Calculated properties

| Formula | Space group | Theory | Volume [Å³/atom] |
|---|---|---|---|
| ordered CdS0.5Se0.5 | Cm | PET-OMAD-S (machine-learned potential) | 26.4 |